DFT results

At the DFT (LDA) level, the (100) face of Ni₂GeSi (space group Pmn2₁, orthorhombic) (3.4 Å film) shows a N(E) within ~0.2 eV of EF of 0.697 states/eV per atom.

According to DFT-PBE, the (0001) face of silver (space group R3̄m, rhombohedral) (7.3 Å film) (remark: doubtful) has a N(E) within ~0.2 eV of EF of 0.305 states/eV per atom.